Computed values

With r²SCAN+rVV10, we obtain for the (110) surface of K2LiGdH6 (Fm-3m) (remark: may be polar) a γ_surf of 0.62 J m-2.

With DFT (r2SCAN), we obtain for a (0 1 0)-oriented surface of Ag2O3Si (#19) a γ_surf of 0.81 J m-2.